1. CrRh3 (Pm-3m, #221), As_Rh, site fraction 1/24: r2SCAN (remark: doubtful) N(E) within ~0.4 eV of EF 0.957 states/eV per atom, spin polarisation of the electronic states near the Fermi level 28.60 %, maximum spin magnetic moment on a single atom 2.853 μ_B
2. L12 TaIr3 (Pm-3m): r2SCAN+rVV10 N(E) within ~0.4 eV of EF 0.347 states/eV per atom
3. Ti2W3C2N3 (P3m1, #156), F_C (next to 6 W), site fraction 1/8: r2SCAN substitution energy 2.84 eV
4. SiC (P3m1), S substituting for C (site 2 of 5), 1 in 20: LDA (remark: doubtful: it includes the strain energy of another functional's geometry) substitution energy 2.11 eV
5. (1 0 0) Pb4GeTe5 surface (I4, #79), 15.0 Å thick: vdW-DF2 (remark: doubtful: it includes the strain energy of another functional's geometry) surface energy σ 0.24 J m⁻²
6. Cd4ZnHgS6 (Cm, #8): PBEsol E_form -0.57 eV per atom
7. Sr2Zn2As3 (C2/m), Cd substituting for Zn (site 1 of 2), 1 in 12: PET-OMat-S+D3(BJ) (machine-learned potential) substitution energy 0.19 eV
8. Y3NiZn2Al3 (P-62m), neutral Y vacancy, 27-atom cell, from the pure elements: HSE06 (remark: doubtful: it includes the strain energy of another functional's geometry) formation energy 3.53 eV
9. (1 0 1) Ti2IrGe2 surface (P4/mnc, #128), 9.6 Å thick: r2SCAN+SOC N(E) within ~0.2 eV of EF 0.578 states/eV per atom
10. MgZn2SSe2 (I-4m2): LDA calculated max. energy gap near EF 1.642 eV, calculated E_LUMO − E_HOMO 1.642 eV
11. Zn7Ga3 (P-1, #2): PBEsol volume per atom 15.2 Å^3/atom
12. beta-Si3N4 (P63/m, #176), Cd_Si, site fraction 1/18: PBE0 calculated max. energy gap near EF 4.136 eV, calculated E_LUMO − E_HOMO 1.383 eV, net spin magnetic moment per cell 2 μ_B, maximum spin magnetic moment on a single atom 0.511 μ_B; vs experimental value: undoped Si3N4 (amorphous): band gap 5.0 eV (stoichiometric)